Simulation summary

vdW-DF-cx gives cubic diamond (C) ((001) biaxial strain, ε = +1.2%) an E(ε) − E(0) of 5.241 meV per atom and an average in-plane stress (σ_xx + σ_yy)/2 (tensile > 0) of 13.21 GPa.

PBEsol gives Pb2AlTaO6 (space group P4/mmm) (-0.5% biaxial strain in the (001) plane) a theoretical bandgap energy of 1.58 eV.

PET-OMAD-S (machine-learned potential) gives TiTaW2N4 (space group P3m1) (at 6 GPa) an atomic volume of 11.7 Å³ per atom.

LDA predicts that trigonal SnTiS3Te (space group P3m1, #156) ((0001) biaxial strain, ε = -0.5%) has an atomic volume of 21.7 Å³ per atom.

PBEsol gives δ-SnAu (space group P63/mmc, #194) ((11-20) biaxial strain, ε = -3%) (remark: doubtful) a mean Fermi speed of 10.82 10⁵ m/s.

In the lab, unstrained WO3 (phase not stated) shows a Debye temperature of 380 K (1 to 55 K, calorimetric, heat capacity). PBEsol predicts that cubic WO3 (fixed ReO3 cell) has a ν_VRH of 0.294, a longitudinal acoustic velocity (polycrystalline average) of 8.047 km/s, a shear sound speed (polycrystalline) of 4.347 km/s and a θ_D^el of 608.8 K.

r²SCAN+rVV10 gives CdBiO2Cl (space group P21/m) a theoretical smallest valence-to-conduction band gap at the same k-point of 3.475 eV.

PBE gives rhombohedral MoCrC2 (space group R-3m, #166) a heat of formation of 0.08 eV per atom.

LDA gives trigonal Sn5S3Se7 (space group P3m1, #156) a theoretical smallest valence-to-conduction band gap at the same k-point of 0.850 eV.

PBEsol gives trigonal Sn2Si6C7Ge (space group P3m1, #156) (remark: doubtful) a DOS within ~0.4 eV of E_F of 0.114 states/eV per atom.

MACE-MPA-0 (machine-learned potential) gives GeSnO3 (space group Amm2) an atomic volume of 13.9 Å³ per atom.

PET-OMAD-S (machine-learned potential) gives LaAgW2O8 (space group C2/m) (-3% biaxial strain in the (001) plane) an atomic volume of 13.7 Å³ per atom.

PBE predicts that rhombohedral Pd4GeSi3 (space group R3, #146) has a DOS within ~0.2 eV of E_F of 0.306 states/eV per atom.

PET-OMat-S (machine-learned potential) predicts that rhombohedral GaAuNI (space group R3m, #160) (remark: doubtful: it includes the strain energy of another functional's geometry) has a heat of formation of 0.19 eV per atom.

r²SCAN+rVV10 gives tetragonal CoCrAs (space group P4/nmm, #129) ((001) biaxial strain, ε = +4.5%) a magnetization M of 1.23 μB per atom.

PET-OMat-S (machine-learned potential) gives tetragonal SnSi3 (space group P-4m2, #115) a C44 of 52.78 GPa, a ν_VRH of 0.246, a Vickers hardness (empirical model) of 6.393 GPa, a longitudinal acoustic velocity (polycrystalline average) of 5.963 km/s, a shear sound speed (polycrystalline) of 3.459 km/s and a θ_D^el of 397.2 K.